First-principles data

## Cd₂MgO₂S₂Zn (Amm2, No. 38)
MACE-MPA-0 (machine-learned potential) results
energy of formation: -1.26 eV/atom